DFT results

## trigonal Mg₃Nb₆O₁₁ (P3̄m1, #164), Ta(Nb) center, on 1 of 12 sublattice sites
rev-vdW-DF2 results
remark: doubtful: it includes the strain energy of another functional's geometry
substitution energy: -0.26 eV

## La2PdCu3Zn4 (P-4m2), Co substituting for Cu (5-fold site), 1 in 12
HSE06 hybrid DFT results
substitution energy: 1.34 eV